Calculated properties

polar orthorhombic (Pca21) ZrO2 with Ce on 6.25% of the cation sites, (001) film, +3% biaxial strain, one Zr30Ce2O64 SQS
functional: r2SCAN+rVV10
remark: not checked against measurements
mean static permittivity (at fixed strain): 30.6
static permittivity normal to the film (at fixed strain): 32.1
mean optical permittivity: 5.17
static permittivity along the long axis a (at fixed strain): 23.3
static permittivity along b (at fixed strain): 36.3
static permittivity along the polar axis c (at fixed strain): 32.1

Sn-doped tetragonal Hf0.5Zr0.5O2 (P42/nmc) with 6.25% of the cation sites substituted, zero stress, one Hf15Zr15Sn2O64 special quasirandom structure (SQS)
functional: LDA
remark: the same calculation in r2SCAN+rVV10 missed its lab check; functionals disagree widely
mean static permittivity (at fixed strain): 52.5
lowest principal static permittivity (at fixed strain): 24.9
middle principal static permittivity (at fixed strain): 64.8
highest principal static permittivity (at fixed strain): 67.7

perovskite SrHfO3 (1 V_Sr + 2 H_i, 8-f.u. supercell), minimum-energy configuration among those sampled, fully optimized, Pm symmetry, a ≤ b ≤ c in pseudocubic notation, monodomain, clamped-cell response at 0 K
functional: LDA
remark: the same calculation in r2SCAN+rVV10 missed its lab check
mean static permittivity: 26.4
static permittivity along a: 26.9
static permittivity along b: 26.6
static permittivity along c: 25.6

Sn-substituted perovskite SrTiO3 (7 Sn on Ti sites per 8 formula units), one SQS supercell relaxed to zero stress, P-1 symmetry, apc ≤ bpc ≤ cpc, monodomain, fixed-strain response at T = 0 K
functional: PBEsol
remark: the same calculation in r2SCAN+rVV10 missed its lab check; omits the quantum motion that keeps real SrTiO3 non-polar
mean static permittivity: 22.3
static permittivity along a: 23.0
static permittivity along b: 22.4
static permittivity along c: 21.5

polar orthorhombic (Pca21) HfO2 with Zr on 50% of the cation sites, with the dopants filling adjacent cation planes in turn, normal to the polar phase's a axis, stress-free, Hf16Zr16O64 cell
functional: HSE06
mean static permittivity (at fixed strain): 22.7
static permittivity along the long axis a (at fixed strain): 19.6
static permittivity along b (at fixed strain): 24.6
static permittivity along the polar axis c (at fixed strain): 23.8

tetragonal ZrO2 in P42/nmc with Gd at 12.5% and Ce at 6.25% of the cation sites and O vacancies at 3.12% of the O sites for charge neutrality, zero stress, one Zr26Gd4Ce2O62 special quasirandom structure (SQS)
functional: r²SCAN
remark: the same calculation in r2SCAN+rVV10 missed its lab check; the tetragonal cell is distorted, and is tetragonal only on average
mean static permittivity (at fixed strain): 31.3
lowest principal static permittivity (at fixed strain): 25.6
middle principal static permittivity (at fixed strain): 29.7
highest principal static permittivity (at fixed strain): 38.6

polar orthorhombic (Pca21) HfO2 with Mg on 6.25% of the cation sites and compensating vacancies on 3.12% of the O sites, (001) film, +2% biaxial strain, one Hf30Mg2O62 SQS
functional: r2SCAN+rVV10
remark: not checked against measurements
mean static permittivity (at fixed strain): 22.5
static permittivity normal to the film (at fixed strain): 23.5
mean optical permittivity: 4.58
static permittivity along the long axis a (at fixed strain): 19.6
static permittivity along b (at fixed strain): 24.5
static permittivity along the polar axis c (at fixed strain): 23.5

m-Hf0.5Zr0.5O2 (space group P21/c) with substitutional Al at 3.12% and Sc at 3.12% of cation sites plus charge-compensating vacancies at 1.56% of O sites, zero stress, one Hf15Zr15AlScO63 special quasirandom structure (SQS)
functional: r2SCAN+rVV10
mean static permittivity (at fixed strain): 18.3
lowest principal static permittivity (at fixed strain): 15.4
middle principal static permittivity (at fixed strain): 19.3
highest principal static permittivity (at fixed strain): 20.2

tetragonal (P42/nmc) HfO2 with Si on 6.25% of the cation sites and Ce on 6.25% of the cation sites, stress-free, one quasi-random Hf28Si2Ce2O64 cell
functional: PBEsol
remark: the same calculation in r2SCAN+rVV10 missed its lab check; the tetragonal cell is distorted, and is tetragonal only on average; the cell is held, and may deform if free; linear only in small fields
mean static permittivity (at fixed strain): 50.5
lowest principal static permittivity (at fixed strain): 20.9
middle principal static permittivity (at fixed strain): 59.6
highest principal static permittivity (at fixed strain): 71.1

P42/nmc-phase ZrO2 whose cation sites are 18.8% Sm and whose O sites are 4.69% vacant, the vacancies compensating the dopant, zero stress, one Zr26Sm6O61 special quasirandom structure (SQS)
functional: r2SCAN+rVV10
remark: this method missed its lab check; the tetragonal cell is distorted, and is tetragonal only on average; the cell is held, and may deform if free; nearer to cubic than to tetragonal
mean static permittivity (at fixed strain): 43.0
lowest principal static permittivity (at fixed strain): 31.1
middle principal static permittivity (at fixed strain): 41.7
highest principal static permittivity (at fixed strain): 56.2

monoclinic (P21/c) ZrO2 with Sb on 12.5% of the cation sites and compensating vacancies on 3.12% of the O sites, stress-free, one quasi-random Zr28Sb4O62 cell
functional: HSE06
mean static permittivity (at fixed strain): 22.8
lowest principal static permittivity (at fixed strain): 18.9
middle principal static permittivity (at fixed strain): 23.0
highest principal static permittivity (at fixed strain): 26.4

Hf0.5Zr0.5O2:Bi (18.8 cat%) in the monoclinic P21/c phase with compensating V_O on 4.69% of sites, zero stress, one Hf13Zr13Bi6O61 special quasirandom structure (SQS)
functional: r2SCAN+rVV10
mean static permittivity (at fixed strain): 21.2
lowest principal static permittivity (at fixed strain): 18.5
middle principal static permittivity (at fixed strain): 21.2
highest principal static permittivity (at fixed strain): 23.9

polar orthorhombic (space group No. 29) Hf0.5Zr0.5O2 co-substituted with La (6.25% of cation sites) and Ce (3.12% of cation sites) plus compensating O-site vacancies (1.56% of O sites), zero stress, one Zr15Hf14La2CeO63 special quasirandom structure (SQS)
functional: HSE06
mean static permittivity (at fixed strain): 24.8
static permittivity along the long axis a (at fixed strain): 21.2
static permittivity along b (at fixed strain): 26.1
static permittivity along the polar axis c (at fixed strain): 27.0

polar orthorhombic (Pca21) ZrO2 with Cr on 18.8% of the cation sites and compensating vacancies on 4.69% of the O sites, zero stress, one Zr26Cr6O61 special quasirandom structure (SQS)
functional: PBEsol
remark: linear only in small fields
mean static permittivity (at fixed strain): 26.6
static permittivity along the long axis a (at fixed strain): 22.6
static permittivity along b (at fixed strain): 26.9
static permittivity along the polar axis c (at fixed strain): 30.2

HfO2:In (18.8 cat%) in the monoclinic P21/c phase with compensating V_O on 4.69% of sites, zero stress, one Hf26In6O61 special quasirandom structure (SQS)
functional: HSE06
mean static permittivity (at fixed strain): 15.9
lowest principal static permittivity (at fixed strain): 13.7
middle principal static permittivity (at fixed strain): 16.5
highest principal static permittivity (at fixed strain): 17.5

rutile TiO2 with 2 Ti replaced by Sc and 1 oxygen vacancy in a supercell of 8 formula units, lowest-energy configuration found, (110) film under -2% biaxial strain, space group Imm2, ideal rutile axes with a ≤ b, single domain, 0 K, constant strain
functional: PBEsol
remark: the same calculation in r2SCAN+rVV10 missed its lab check; for one orientation of the dopants; undoped rutile TiO2 comes out much too soft
mean static permittivity: 28.7
static permittivity normal to the film: 17.8
static permittivity along a: 26.4
static permittivity along b: 26.4
static permittivity along c: 33.2

polar orthorhombic (Pca21) HfO2 with La on 6.25% of the cation sites and compensating vacancies on 1.56% of the O sites, (001) film, -2% biaxial strain, one Hf30La2O63 SQS
functional: r²SCAN
remark: not checked against measurements
mean static permittivity (at fixed strain): 21.3
static permittivity normal to the film (at fixed strain): 23.4
mean optical permittivity: 4.71
static permittivity along the long axis a (at fixed strain): 18.9
static permittivity along b (at fixed strain): 21.7
static permittivity along the polar axis c (at fixed strain): 23.4

ZrO2:Mg (3.12 cat%) in the monoclinic P21/c phase with compensating V_O on 1.56% of sites, in-plane cell vectors of the polar phase's (001) plane scaled by +3% biaxial strain, own orientation of lowest energy, one special quasi-random Zr31MgO63 cell
functional: PBEsol
remark: not checked against measurements
mean static permittivity (at fixed strain): 20.6
static permittivity normal to the film (at fixed strain, with its long axis in the film's plane and its twofold axis in the film's plane): 22.3
mean optical permittivity: 5.20
lowest principal static permittivity (at fixed strain): 17.8
middle principal static permittivity (at fixed strain): 21.6
highest principal static permittivity (at fixed strain): 22.3

tetragonal (P42/nmc) HfO2 with Ce on 12.5% of the cation sites, clamped to the polar phase's (001) plane at 0% biaxial strain, in its own lowest orientation, one quasi-random Hf28Ce4O64 cell
functional: r2SCAN+rVV10
remark: this method missed its lab check; the tetragonal cell is distorted, and is tetragonal only on average
mean static permittivity (at fixed strain): 36.4
static permittivity normal to the film (at fixed strain, with its fourfold axis in the film's plane): 39.0
lowest principal static permittivity (at fixed strain): 21.7
middle principal static permittivity (at fixed strain): 35.8
highest principal static permittivity (at fixed strain): 51.7

tetragonal (P42/nmc) HfO2 with La on 12.5% of the cation sites and compensating vacancies on 3.12% of the O sites, with the dopants clustered on neighbouring sites, stress-free, Hf28La4O62 cell
functional: LDA
remark: the same calculation in r2SCAN+rVV10 missed its lab check; the tetragonal cell is distorted, and is tetragonal only on average
mean static permittivity (at fixed strain): 27.4
lowest principal static permittivity (at fixed strain): 22.7
middle principal static permittivity (at fixed strain): 26.1
highest principal static permittivity (at fixed strain): 33.4

monoclinic (P21/c) HfO2 with In on 6.25% of the cation sites and Nb on 6.25% of the cation sites, stress-free, one quasi-random Hf28In2Nb2O64 cell
functional: r²SCAN
mean static permittivity (at fixed strain): 18.7
lowest principal static permittivity (at fixed strain): 15.2
middle principal static permittivity (at fixed strain): 19.6
highest principal static permittivity (at fixed strain): 21.2

Hf0.5Zr0.5O2:Sr (9.38 cat%) in the monoclinic P21/c phase with compensating V_O on 4.69% of sites, zero stress, one Zr15Hf14Sr3O61 special quasirandom structure (SQS)
functional: HSE06
mean static permittivity (at fixed strain): 18.9
lowest principal static permittivity (at fixed strain): 16.4
middle principal static permittivity (at fixed strain): 19.2
highest principal static permittivity (at fixed strain): 21.0

tetragonal P42/nmc phase of HfO2 with 1.56% of the O sublattice left vacant without charge compensation, Hf32O63 cell, energetically most favorable orientation of this phase when held to the polar phase's (001) plane at 0% equibiaxial strain
functional: r²SCAN
remark: the same calculation in r2SCAN+rVV10 missed its lab check; functionals disagree widely
mean static permittivity (at fixed strain): 119.2
static permittivity normal to the film (at fixed strain, with its fourfold axis in the film's plane): 176.0
lowest principal static permittivity (at fixed strain): 16.7
middle principal static permittivity (at fixed strain): 164.8
highest principal static permittivity (at fixed strain): 176.0

polar orthorhombic (Pca21) ZrO2 with La on 6.25% of the cation sites and Ta on 6.25% of the cation sites, (001) film at 0% biaxial strain, one quasi-random Zr28La2Ta2O64 cell
functional: LDA
remark: not checked against measurements
mean static permittivity (at fixed strain): 26.5
static permittivity normal to the film (at fixed strain): 28.0
mean optical permittivity: 5.52
static permittivity along the long axis a (at fixed strain): 22.5
static permittivity along b (at fixed strain): 28.9
static permittivity along the polar axis c (at fixed strain): 28.0